When BaNiCu₂ [R3m] (under biaxial strain of +1% in the (0001) plane) is calculated with DFT-HSE06, the D(E) averaged from about 0.2 eV below to about 0.2 eV above E_F is 0.375 states/eV per atom and the average electron speed at the Fermi level is 7.078 10⁵ m/s. When HfVAg [P4/nmm] is calculated with DFT-HSE06, the D(E) averaged from about 0.2 eV below to about 0.2 eV above E_F is 0.737 states/eV per atom. We ran DFT-r2SCAN on RuCo₈ [I4/mmm] and found that its D(E) averaged from about 0.2 eV below to about 0.2 eV above E_F is 0.679 states/eV per atom, its spin polarization around the Fermi energy is -55.58 % and its largest on-site spin moment is 1.960 Bohr magnetons. We ran DFT-r2SCAN on HfMn2As2 [I4/mmm] (-0.5% biaxial strain in the (110) plane) and found that its D(E) averaged from about 0.2 eV below to about 0.2 eV above E_F is 0.726 states/eV per atom, its strain energy E_s is 0.471 meV/atom and its mean biaxial stress (tension positive) is -1.178 GPa. When CoCuIn [I4mm] (at 8 GPa) is calculated with r2SCAN+rVV10, the D(E) averaged from about 0.2 eV below to about 0.2 eV above E_F is 0.466 states/eV per atom and the average electron speed at the Fermi level is 4.038 10⁵ m/s. When Co₃Mo [P6₃/mmc] (same cell size and shape as Co₃Ni) is calculated with AM05, the D(E) averaged from about 0.2 eV below to about 0.2 eV above E_F is 0.975 states/eV per atom and the largest on-site spin moment is 0.001 Bohr magnetons. We ran DFT-PBEsol on Cu₂CdSnSe₄ [Pmm2] and found that its D(E) averaged from about 0.2 eV below to about 0.2 eV above E_F is 0.098 states/eV per atom. When fluorite AmO₂ is calculated with DFT (LDA) (remark: doubtful), the D(E) averaged from about 0.2 eV below to about 0.2 eV above E_F is 4.621 states/eV per atom and the average electron speed at the Fermi level is 0.696 10⁵ m/s. When Fe4Co2PtNi3 [Amm2] (at 6 GPa) is calculated with DFT-PBEsol, the D(E) averaged from about 0.2 eV below to about 0.2 eV above E_F is 0.814 states/eV per atom, the spin polarization around the Fermi energy is -32.13 % and the largest on-site spin moment is 2.652 Bohr magnetons. When Mg₃Zr₄Al [P4/mmm] is calculated with SCAN, the D(E) averaged from about 0.2 eV below to about 0.2 eV above E_F is 0.671 states/eV per atom. When LaSb [P4/mmm] is calculated with DFT-PBEsol, the D(E) averaged from about 0.2 eV below to about 0.2 eV above E_F is 0.871 states/eV per atom and the average electron speed at the Fermi level is 3.308 10⁵ m/s. We ran mBEEF on Hf5Ga2Ge3 [R-3m] and found that its D(E) averaged from about 0.2 eV below to about 0.2 eV above E_F is 0.434 states/eV per atom. When AgSn [P6/mmm] is calculated with DFT (LDA) (remark: doubtful), the D(E) averaged from about 0.2 eV below to about 0.2 eV above E_F is 0.406 states/eV per atom. We ran DFT-HSE06 on Co₂NiSi₂ [R3m] and found that its D(E) averaged from about 0.2 eV below to about 0.2 eV above E_F is 0.338 states/eV per atom. When PdSi [Pm3̄m] (at a pressure of 3 GPa) is calculated with DFT-PBEsol (remark: doubtful: two programs disagree under PBEsol), the D(E) averaged from about 0.2 eV below to about 0.2 eV above E_F is 0.322 states/eV per atom, the average electron speed at the Fermi level is 9.542 10⁵ m/s and the enthalpy difference with respect to the Pnma structure is 253.5 meV/atom. We ran SOGGA on Zr₂PdLi₃Al₂ [P3m1] and found that its D(E) averaged from about 0.2 eV below to about 0.2 eV above E_F is 0.586 states/eV per atom.